Simulation summary

Compound; Case; Method; Remark; Average S-Al distance in the surface bonds [angstrom]; Bader charge of the largest adsorbed moiety of a molecule, averaged over the molecules [e]; Change in the surface-normal dipole moment per cell compared with the uninhibited surface, positive if its positive end is on the vacuum side [e Å]
a-Al2O3 with an OH site density of 7.2 sites/nm²; inhibitor layer of 1-octanethiol (bound by OctSH + OH* → C8H17S* + H2O), inhibitor coverage 0.9 nm⁻² (molecules), 1.11 nm² cell; r2SCAN+rVV10; "one patch of a glass that a learned potential made; the slab has a lower form"; 2.21; -0.81; -0.10